Computed values

GaZn₃ (space group P1̄, No. 2) was studied in DFT-PBEsol, where its DOS within ~0.4 eV of E_F equals 0.269 states/eV per atom and its highest Gamma-point phonon wavenumber of the calculated cell equals 223.0 cm-1.

Within DFT-PBEsol, Mn2NiPt9 (space group P-3m1) (+1.6% biaxial strain in the (0001) plane) is found to have a DOS within ~0.4 eV of E_F of 1.115 states/eV per atom, a spin polarization near the Fermi level of 0.45 %, a highest spin magnetic moment among all atomic sites of 3.761 μ_B, an elastic strain energy of 9.909 meV per atom and an average in-plane stress (σ_xx + σ_yy)/2 (tensile > 0) of 6.607 GPa.

ordered Mo₀.₅W₀.₅S₃ (space group C2/m, No. 12) was studied in DFT-PBEsol, where its DOS within ~0.4 eV of E_F equals 0.570 states/eV per atom, its Hill shear modulus equals 50.20 GPa, its VRH Young's modulus equals 125.9 GPa, its highest Gamma-point phonon wavenumber of the calculated cell equals 479.4 cm-1, its ν_H equals 0.254 and its v_L (polycrystal) equals 5.385 km/s.

Within DFT-HSE06, NbTa₃Hf₂N₆ (space group P6̄m2, No. 187) is found to have a DOS within ~0.4 eV of E_F of 0.211 states/eV per atom.